DFT results

According to MACE-MPA-0 (machine-learned potential), Sn2N (I41/amd, #141) (remark: doubtful: it relaxed to a cell whose proportions differ from the given one's by over 8%) has a lowest optical phonon frequency at Γ (imaginary shown as negative) of -292.6 cm^-1.